Simulation summary

compound, symmetry, functional, computed electronic band gap [eV]
Cu2Al2TeS3, C2, DFT-HSE06, 2.38